## tetragonal Cu$_{2}$BeO$_{3}$ (copper beryllium oxide) (P$\bar{4}$m2)
a test of r2SCAN+U's magnetic order (no splitting calculated) results
remark: not an altermagnet
mean altermagnetic splitting in HSE06: 0.000 eV

## monoclinic VMnSiO$_{5}$ (Cc)
HSE results
mean altermagnetic splitting in HSE06: 0.061 eV

## FeTiO3F (P21)
a test of r2SCAN+U's magnetic order (no splitting calculated) results
remark: not an altermagnet
mean altermagnetic splitting in HSE06: 0.000 eV

## orthorhombic Ho$_{2}$Cu$_{2}$O$_{5}$ (holmium copper oxide) (Pna2$_{1}$)
a study of an altermagnet's splitting in HSE06 (with r2SCAN's k-mesh correction) results
remark: from a coarse k-mesh
mean altermagnetic splitting in HSE06: 0.007 eV

## BiFe2AsO6 (Cmc21)
HSE results
mean altermagnetic splitting in HSE06: 0.085 eV

## monoclinic NiV$_{2}$O$_{5}$ (nickel vanadium oxide) (C2/c)
a test of r2SCAN+U's magnetic order (no splitting calculated) results
remark: not an altermagnet
mean altermagnetic splitting in HSE06: 0.000 eV

## orthorhombic V$_{4}$PoTe$_{3}$ (Pmm2)
a test of r2SCAN+rVV10's magnetic order (no splitting calculated) results
remark: not an altermagnet, but too close in energy to one to be ranked
mean altermagnetic splitting in HSE06: 0.000 eV

## triclinic Gd$_{3}$Y$_{13}$O$_{24}$ (gadolinium yttrium oxide) (P1)
a test of r2SCAN's magnetic order (no splitting calculated) results
remark: not an altermagnet
mean altermagnetic splitting in HSE06: 0.000 eV

## AgF2 (P41212)
HSE results
mean altermagnetic splitting in HSE06: 0.082 eV

## BaCo2O3 (Fdd2)
HSE results
mean altermagnetic splitting in HSE06: 0.034 eV

## tetragonal Mn$_{2}$VO$_{6}$ (manganese vanadium oxide) (P4$_{2}$/mnm)
a test of r2SCAN+U's magnetic order (no splitting calculated) results
remark: not an altermagnet
mean altermagnetic splitting in HSE06: 0.000 eV

## orthorhombic FeSbO$_{4}$ (Pnc2)
a study of an altermagnet's splitting in HSE06 (with r2SCAN+U's k-mesh correction) results
remark: from a coarse k-mesh
mean altermagnetic splitting in HSE06: 0.040 eV

## monoclinic CuGeO$_{3}$ (Cc)
a test of r2SCAN+U's magnetic order (no splitting calculated) results
remark: not an altermagnet
mean altermagnetic splitting in HSE06: 0.000 eV

## tetragonal Ti$_{4}$O$_{5}$ (titanium oxide) (I4/m)
a test of r2SCAN+U's magnetic order (no splitting calculated) results
remark: not an altermagnet
mean altermagnetic splitting in HSE06: 0.000 eV

## tetragonal NaCe$_{2}$Cl$_{6}$ (sodium cerium chloride) (P4$_{2}$/m)
a test of r2SCAN+U's magnetic order (no splitting calculated) results
remark: not an altermagnet, but too close in energy to one to be ranked
mean altermagnetic splitting in HSE06: 0.000 eV

## monoclinic Cu$_{2}$O$_{5}$Se (C2/c)
HSE results
mean altermagnetic splitting in HSE06: 0.075 eV